Computed values

Crystal  Space group  Method  Remark  E$_{form}$ [eV/atom]
CsLiSnBr$_4$Cl$_2$  C2  SG4  doubtful: it includes the strain energy of another functional's geometry  -1.27